DFT results

Formula & Symmetry & System & Theory & Remark & Result \\
\hline
Ta$_{4}$TiPt$_{3}$ & Cmmm & - & MACE-MPA-0 (machine-learned potential) & doubtful: it relaxed to a cell whose proportions differ from the given one's by over 8% & transverse elastic wave velocity in the polycrystal 1.711 km s⁻¹; Debye characteristic temperature from elastic data 226.1 K \\
kutnahorite (CaMnC$_{2}$O$_{6}$) & - & lanthanum on the calcium site, 1-in-4 replacement & HSEsol & - & calculated widest DOS gap near the Fermi level E$_{F}$ 4.443 eV; calculated E$_{LUMO}$ − E$_{HOMO}$ 0.000 eV; net spin magnetisation per cell 19 Bohr magnetons; maximum site-projected spin moment 4.563 Bohr magnetons \\
Nb$_{2}$Sn$_{3}$ & Cmce & - & PET-OMat-S (machine-learned potential) & - & ΔE$_{f}$ -0.13 eV per atom \\
Ag$_{2}$Cr$_{2}$O$_{7}$ (silver dichromate) & P$\bar{1}$ & - & HSE06 & doubtful: a label or description may not fit the structure that was computed & calculated widest DOS gap near the Fermi level E$_{F}$ 2.461 eV; calculated E$_{LUMO}$ − E$_{HOMO}$ 2.461 eV \\
IrCo$_{2}$NiGa$_{4}$(11$\bar{2}$0) & R$\bar{3}$m & 10.3 Å thick film & PBEsol & - & density of electronic states g(E) within roughly 0.2 eV on either side of the Fermi level 0.553 states/eV per atom; spin polarisation in the vicinity of the Fermi level -0.66 %; maximum site-projected spin moment 0.107 Bohr magnetons \\
Mg$_{3}$Y$_{3}$LuCo$_{2}$ & Pm & - & OFR2 & doubtful: it includes the strain energy of another functional's geometry & ΔE$_{f}$ -0.14 eV per atom \\
SrIr$_{2}$Zn & R$\bar{3}$m & neutral vacant zinc site, relative to the pure elements, supercell of 32 atoms & optPBE-vdW & doubtful: it includes the strain energy of another functional's geometry & energy of formation 1.73 eV \\
InGa$_{2}$As$_{2}$Sb & Imm2 & - & PET-MAD-S 1.6 (machine-learned potential) & without LO-TO splitting & highest Γ-point phonon frequency 253 cm⁻¹ \\
BiTaO$_{4}$ (bismuth tantalate) & Cm & (010) facet, 3.9 Å thick film & HSE06 & - & ⟨d$_{NN}$⟩ 1.918 angstrom; extent of the slab's atomic coordinates along the surface normal 2.782 angstrom; shortest interatomic contact 1.860 angstrom \\
ordered Hf$_{0.25}$Zr$_{0.75}$S$_{1.5}$Se$_{0.5}$ & P1 & neutral interstitial selenium, relative to the pure elements, supercell of 24 atoms & r2SCAN+D3(BJ) & - & energy of formation 1.60 eV \\
GeScGaTe$_{4}$ & I$\bar{4}$ & - & B3PW91 & - & average volume per atom 36.0 A^3/atom \\
RhPt$_{2}$Zn & R$\bar{3}$m & - & MACE-MPA-0 (machine-learned potential) & - & ΔE$_{f}$ -0.23 eV per atom \\
RhCu$_{5}$(100) & Cmmm & 3.7 Å thick film & vdW-DF-C09 & - & calculated band gap 0.00 eV \\
Ti$_{6}$RuCu$_{5}$ & P4mm & neutral vacant copper site (site 3 of 5), relative to the pure elements, supercell of 48 atoms & r2SCAN & - & energy of formation 1.38 eV \\
ordered PtS$_{0.2}$Se$_{1.8}$ & P3m1 & neutral vacant selenium site (site 9 of 9), relative to the pure elements, supercell of 60 atoms & r2SCAN+D3(BJ) & - & energy of formation 2.09 eV \\
Cu$_{2}$ZnI$_{4}$ & I$\bar{4}$2m & neutral vacant iodine site, 35-atom simulation cell & PBEsol & - & net spin magnetisation per cell 1 Bohr magnetons; maximum site-projected spin moment 0.317 Bohr magnetons \\